GaP (space group F-43m) doped with 3.9×10²⁰ cm⁻³ Cd occupying 1.56% of the Ga sublattice, periodic array of neutral dopants, at the undoped r2SCAN lattice, no spin-orbit coupling
functional: LAK on r2SCAN geometries
remark: not checked against measurements
no. of itinerant holes per dopant atom: 1

amorphous Ga-Zn oxide (Ga:Zn = 1:1), Ga atom (bonded to 4 O; 3.76 Å from the defect) at an O vacancy (charge 0; the missing O was bonded to 1 Ga and 2 Zn; nearest metals Ga at 1.5 Å, Zn at 1.6 Å, Zn at 1.7 Å, Zn at 3.5 Å and Zn at 3.6 Å)
functional: HSE06 on r2SCAN geometries
remark: such values missed their lab check; a learned potential made the glass
⁷¹Ga quadrupolar coupling constant C_Q: 15.3 MHz

oxidation of the Ge-Si bond of Ge(SiH3)2(OH)-SiH3, a molecular model of SiGe, by CH₃C(O)OOH with HF in aqueous solution, 3 further explicit waters, etchant at 1 mol/L, its parts already together, one-step oxidation
functional: ωB97M-V/SMD//B3LYP-D4
remark: this method missed its lab check
Gibbs energy change ΔG for forming the prereaction complex from the separated reactants at 25 °C: 16.4 kJ/mol
TS free energy vs. isolated reactants (Ge-O and Si-O made, Ge-Si and O-O broken, with H transfer) at 25 °C: 71.9 kJ/mol
G_rel of the product complex (25 °C, reference: infinitely separated reactants): -431.6 kJ/mol

indium gallium oxide (amorphous, 1 In per 5 Ga), O atom (bonded to 1 In and 2 Ga at 1.84 to 2.05 Å), defect-free, quenched sample 5
functional: HSE06 on r2SCAN geometries
remark: such values missed their lab check; a learned potential made the glass
C_Q (e²qQ/h) of ¹⁷O: 5.69 MHz

gas-phase dissociative ionization e⁻ + Mg(OiPr)2 → Mg(OiPr) + OiPr⁺ (rearranged) + 2 e⁻
functional: r2SCAN-D4//ωB97X-D3(BJ)
remark: not checked against measurements
thermodynamic threshold (T = 0 K): 9.51 eV

m-zirconia, pair made of a F substitutional on O and a Sc substitutional on Zr, charge +1, spin 1/2, on the O site with 3 Zr at a mean 2.09 Å, about C1 symmetry, nucleus: Zr with 7 O at 2.05 to 2.24 Å, 2.19 Å from the atom with the most spin
functional: HSE06
remark: the isotropic part is numerically unsure by about 3 MHz; the isotropic part lacks core polarization
A(⁹¹Zr) principal value (smallest in magnitude): 9.57 MHz
A(⁹¹Zr) principal value (middle in magnitude): 10.1 MHz
zirconium-91 principal hyperfine coupling (largest in magnitude): 11.7 MHz

amorphous In-Zn oxide (In:Zn = 5:1), In atom (bonded to 5 O at 2.04 to 2.41 Å), defect-free, quenched sample 7
functional: r2SCAN
remark: such values missed their lab check, which had only other elements; a learned potential made the glass
nuclear quadrupole interaction constant C_Q(¹¹⁵In): 153 MHz
EFG asymmetry parameter η: 0.89

intact Si–N bond near the interface between Si3N4 and Si(001), 1.8 Å into the amorphous Si3N4 from interface 1, total charge 0, reaction: among the atoms of Si-N + H2O, a step that breaks Si-N and O-H and forms Si-O and N-H
functional: r2SCAN
remark: one path at one site in one model; a more direct path may be much lower; not checked against measurements
barrier for the forward reaction: 1.28 eV
energy of the transition state relative to the final state: 1.50 eV